Task: estimate the ωB97M(2) with measured sublimation enthalpies and rev-vdW-DF2's formation energy of the solid result for the reaction NbI5(g) + Si2Cl6(g) + 11/2 H2(g) → NbSi2(s) + 6 HCl(g) + 5 HI(g) (remark: the same calculation in ωB97M-V missed its lab check).
Answer: ΔrH(298 K) 5.18 eV

Task: estimate the ωB97M(2) with measured sublimation enthalpies result for the reaction MoCp(CO)2(NO)(g) + 3/2 O2(g) → Mo(s) + HCN(g) + 6 CO(g) + 2 H2(g) (remark: the same calculation in ωB97M-V missed its lab check).
Answer: ΔrH(298 K) -2.74 eV

Q: What does CCSD(T) with measured sublimation enthalpies give for the reaction Ru(Me-amd)2(CO)2(g) + Si2H6(g) → Ru(s) + 2 SiH3N(C(CH3)(NCH3))(CH3)(g) + 2 CO(g) (Me-amd: N,N'-dimethylacetamidinate)?
A: The ΔrH(298 K) is -0.09 eV.

Task: estimate the CCSD(T) with measured sublimation enthalpies and rev-vdW-DF2's formation energy of the solid result for the 1:3 reaction of gaseous MoO₂Br₂ and SiH₄ yielding one formula unit of solid MoSi₂ plus SiBr₂(g), 4 H₂(g) and 2 H₂O(g).
Answer: ΔrH(298 K) -2.52 eV

Task: estimate the ωB97M(2) with measured sublimation enthalpies and rev-vdW-DF2's formation energy of the solid result for the reaction 4 Al(C2H5)3(g) + 2 Ti(CH3)Cl3(g) → TiAl2(s) + 2 Al(C2H5)2Cl(g) + TiCl4(g) + 9 C2H2(g) + 14 H2(g) (remark: the same calculation in ωB97M-V missed its lab check).
Answer: ΔrH(298 K) 22.73 eV

Task: estimate the ωB97M-V with measured sublimation enthalpies and rev-vdW-DF2's formation energy of the solid result for the reaction TiCl₄(g) + 4 SiH₃N(CH₃)₂(g) → TiSi₂(s) + 4 CH₃NCH₂(g) + 2 SiCl₂(g) + 8 H₂(g), per TiCl₄ consumed (remark: this method missed its lab check).
Answer: ΔrH(298 K) 7.07 eV

Q: What does ωB97M-V with measured sublimation enthalpies and rev-vdW-DF2's formation energy of the solid give for the reaction Ti(CH3)2Cp2(g) + 17/2 [AlH(CH3)2]2(g) → Al3Ti(s) + 2 AlCp(g) + 12 Al(CH3)3(g) + 17/2 H2(g) (remark: this method missed its lab check)?
A: The ΔrH(298 K) is 6.13 eV.

Q: What does ωB97M-V with measured sublimation enthalpies give for the reaction Ir(acac)3(g) + 57/4 O2(g) → Ir(s) + 9 CO2(g) + 6 CO(g) + 21/2 H2O(g) (acac: acetylacetonate) (remark: this method missed its lab check)?
A: The ΔrH(298 K) is -57.14 eV.

Q: What does CCSD(T) with measured sublimation enthalpies and rev-vdW-DF2's formation energy of the solid give for the reaction TaBr5(g) + 9/4 Si2H6(g) → TaSi2(s) + 5/2 SiBr2(g) + 27/4 H2(g)?
A: The ΔrH(298 K) is 1.12 eV.

Q: What does CCSD(T) with measured sublimation enthalpies and rev-vdW-DF2's formation energy of the solid give for the reaction [RuCl2(CO)3]2(g) + 26/3 SiH2I2(g) → Ru2Si3(s) + 13/3 SiI4(g) + 4/3 SiHCl3(g) + 6 CO(g) + 8 H2(g)?
A: The ΔrH(298 K) is -2.75 eV.

Task: estimate the ωB97M(2) with measured sublimation enthalpies and rev-vdW-DF2's formation energy of the solid result for the reaction Rh(acac)3(g) + Al(C2H5)3(g) → RhAl(s) + 3 CH3CHO(g) + 6 C2H4(g) + 3 CO(g) (acac: acetylacetonate) (remark: the same calculation in ωB97M-V missed its lab check).
Answer: ΔrH(298 K) 4.82 eV

Task: estimate the CCSD(T) with measured sublimation enthalpies result for the reaction Rh(EtCp)(cod)(g) + 9/4 CH3CH2OH(g) → Rh(s) + 9/4 CH2CO(g) + 15/2 C2H4(g) (cod: 1,5-cyclooctadiene).
Answer: ΔrH(298 K) 7.01 eV

Q: What does ωB97M(2) with measured sublimation enthalpies and rev-vdW-DF2's formation energy of the solid give for the reaction 2 Ni(tmeda)Cl2(g) + SiHCl3(g) + 3 H2(g) → Ni2Si(s) + 2 tmeda(g) + 7 HCl(g) (tmeda: tetramethylethylenediamine) (remark: the same calculation in ωB97M-V missed its lab check)?
A: The ΔrH(298 K) is 3.47 eV.

Q: What does ωB97M-V with measured sublimation enthalpies and rev-vdW-DF2's formation energy of the solid give for the reaction Co(CO)4(g) + Si2H6(g) → CoSi2(s) + 4 CO(g) + 3 H2(g) (remark: this method missed its lab check)?
A: The ΔrH(298 K) is -1.88 eV.

Task: estimate the CCSD(T) with measured sublimation enthalpies and rev-vdW-DF2's formation energy of the solid result for the reaction Ru(tmm)(CO)3(g) + 6 AlH3(N(CH3)3)(g) → RuAl6(s) + CH3C(CH2)CH3(g) + 6 N(CH3)3(g) + 3 CO(g) + 8 H2(g) (tmm: trimethylenemethane).
Answer: ΔrH(298 K) -1.09 eV

Task: estimate the CCSD(T) with measured sublimation enthalpies and rev-vdW-DF2's formation energy of the solid result for the reaction Ni(acac)2(g) + AlI3(g) + 5/2 H2(g) → NiAl(s) + 2 CH3CCC(CH3)O(g) + 2 H2O(g) + 3 HI(g) (acac: acetylacetonate).
Answer: ΔrH(298 K) 4.92 eV

Task: estimate the ωB97M-V with measured sublimation enthalpies and rev-vdW-DF2's formation energy of the solid result for the reaction 3 Al(C2H5)3(g) + IrF6(g) → IrAl(s) + 2 AlF3(g) + 9 C2H4(g) + 9/2 H2(g) (remark: this method missed its lab check).
Answer: ΔrH(298 K) -9.41 eV

Task: estimate the CCSD(T) with measured sublimation enthalpies and rev-vdW-DF2's formation energy of the solid result for the reaction 2 Ir(acac)(CO)2(g) + 11 AlH3(N(CH3)3)(g) → Ir2Al9(s) + 2 AlH2(acac)(g) + 11 N(CH3)3(g) + 4 CO(g) + 29/2 H2(g) (acac: acetylacetonate).
Answer: ΔrH(298 K) -5.42 eV

Task: estimate the ωB97M-V with measured sublimation enthalpies and rev-vdW-DF2's formation energy of the solid result for the reaction Ta(N(CH3)2)5(g) + 3 AlH3(N(CH3)3)(g) → Al3Ta(s) + 3 N(CH3)3(g) + 5 CH3NCH2(g) + 7 H2(g) (remark: this method missed its lab check).
Answer: ΔrH(298 K) 5.37 eV

Task: estimate the ωB97M-V with measured sublimation enthalpies and rev-vdW-DF2's formation energy of the solid result for the reaction Sc(MeCp)3(g) + 9/4 [AlH(CH3)2]2(g) → Al3Sc(s) + 3/2 Al(CH3)3(g) + 3 cyclo[C(CH2)CHCHCHCH](g) + 3/2 H2(g) + 9/2 CH4(g) (remark: this method missed its lab check).
Answer: ΔrH(298 K) 4.30 eV

Q: What does CCSD(T) with measured sublimation enthalpies and rev-vdW-DF2's formation energy of the solid give for the reaction Ni(CH2CHCH2)2(g) + Si2H6(g) → NiSi2(s) + CH3CHCH2(g) + CH2CCH2(g) + 3 H2(g)?
A: The ΔrH(298 K) is -1.40 eV.

Task: estimate the ωB97M-V with measured sublimation enthalpies and rev-vdW-DF2's formation energy of the solid result for the reaction 3 Rh(C2H4)2Cp(g) + 4 SiH4(g) → Rh3Si4(s) + 3 CpH(g) + 6 C2H4(g) + 13/2 H2(g) (remark: this method missed its lab check).
Answer: ΔrH(298 K) -6.28 eV

Task: estimate the ωB97M-V with measured sublimation enthalpies and rev-vdW-DF2's formation energy of the solid result for the reaction Cu(hfac)2(g) + 3 Al(CH3)3(g) → CuAl(s) + 2 Al(hfac)(CH3)2(g) + 5 CH3(g) (hfac: hexafluoroacetylacetonate) (remark: this method missed its lab check).
Answer: ΔrH(298 K) 3.55 eV